Within MACE-MPA-0 (machine-learned potential), tetragonal InSbTe2 (P4/mmm, #123) is found to have a lowest zone-centre optic mode frequency (negative when imaginary) of -60.39 cm-1. Within r2SCAN meta-GGA, tetragonal InZnSr4 (P4/mmm, #123) (-2.4% uniaxial strain along [001]) is found to have a lowest zone-centre optic mode frequency (negative when imaginary) of 35.68 cm-1.